α-quartz silicon(IV) oxide, (V(Si)–Zr(Si)) defect complex, charge -1, spin 1/2, about C1 symmetry, nucleus: O with 1 O at 1.32 Å and 1 Si at 1.71 Å, 1.32 Å from the atom with the most spin
functional: HSE06
smallest-magnitude principal value of the ¹⁷O hyperfine tensor: 24.6 MHz
principal component of A(¹⁷O) with the second-largest magnitude: 28.8 MHz
¹⁷O principal hyperfine coupling constant (largest in magnitude): -142 MHz
core spin-polarisation contribution to A_iso(¹⁷O): 44.1 MHz

monoclinic HfO2 in P21/c, Ru on Hf's site, charge 0, spin 1, about C1 symmetry, nucleus: O with 3 Hf at 2.15 to 2.28 Å and 1 Ru at 2.19 Å, 2.19 Å from the atom with the most spin
functional: HSE06
smallest-magnitude principal value of the ¹⁷O hyperfine tensor: -2.17 MHz
principal component of A(¹⁷O) with the second-largest magnitude: -3.37 MHz
¹⁷O principal hyperfine coupling constant (largest in magnitude): -8.87 MHz
core spin-polarisation contribution to A_iso(¹⁷O): 1.04 MHz

α-aluminium oxide, As(Al), charge -3, spin 1/2, about C1 symmetry, nucleus: O with 4 Al at 1.83 to 2.00 Å, 2.89 Å from the atom with the most spin
functional: HSE06
remark: this charge is never the stable one
smallest-magnitude principal value of the ¹⁷O hyperfine tensor: -59.1 MHz
principal component of A(¹⁷O) with the second-largest magnitude: -59.2 MHz
¹⁷O principal hyperfine coupling constant (largest in magnitude): -77.8 MHz
core spin-polarisation contribution to A_iso(¹⁷O): 3.82 MHz

ordered Hf0.5Zr0.5O2 in Pc, no. 7, Si(Hf), polar orthorhombic phase, Hf and Zr in alternate (001) planes, charge -1, spin 1/2, about C1 symmetry, nucleus: O with 1 Si at 1.69 Å and 2 Zr at 2.09 to 2.27 Å, 1.69 Å from the atom with the most spin
functional: HSE06
smallest-magnitude principal value of the ¹⁷O hyperfine tensor: -29.6 MHz
principal component of A(¹⁷O) with the second-largest magnitude: -30.0 MHz
¹⁷O principal hyperfine coupling constant (largest in magnitude): -49.3 MHz
core spin-polarisation contribution to A_iso(¹⁷O): 4.41 MHz

InGaZnO4 in P2/m, Fe on Ga's site, Ga and Zn ordered in rows, charge 0, spin 5/2, about Cs symmetry, nucleus: O with 1 Fe at 1.97 Å and 3 In at 2.20 to 2.23 Å, 1.97 Å from the atom with the most spin
functional: HSE06
smallest-magnitude principal value of the ¹⁷O hyperfine tensor: -10.3 MHz
principal component of A(¹⁷O) with the second-largest magnitude: -10.5 MHz
¹⁷O principal hyperfine coupling constant (largest in magnitude): -17.3 MHz
core spin-polarisation contribution to A_iso(¹⁷O): 3.28 MHz

baddeleyite (zirconium oxide), (V(O)–V(O)) defect complex, charge +1, spin 1/2, on the O site with 4 Zr at a mean 2.21 Å and the O site with 3 Zr at a mean 2.09 Å, about C1 symmetry, nucleus: O with 4 Zr at 2.12 to 2.34 Å, 4.43 Å from the atom with the most spin
functional: HSE06
smallest-magnitude principal value of the ¹⁷O hyperfine tensor: -2.79 MHz
principal component of A(¹⁷O) with the second-largest magnitude: -3.15 MHz
¹⁷O principal hyperfine coupling constant (largest in magnitude): -15.4 MHz
core spin-polarisation contribution to A_iso(¹⁷O): 2.48 MHz

beta-gallia in C2/m, no. 12, Fe(Ga), charge +1, spin 2, on the Ga site with 6 O at a mean 2.00 Å, about C1 symmetry, nucleus: O with 2 Ga at 1.84 to 1.94 Å and 1 Fe at 1.96 Å, 1.96 Å from the atom with the most spin
functional: HSE06
remark: the ground state is unsure
smallest-magnitude principal value of the ¹⁷O hyperfine tensor: -14.1 MHz
principal component of A(¹⁷O) with the second-largest magnitude: -18.8 MHz
¹⁷O principal hyperfine coupling constant (largest in magnitude): -29.7 MHz
core spin-polarisation contribution to A_iso(¹⁷O): 6.21 MHz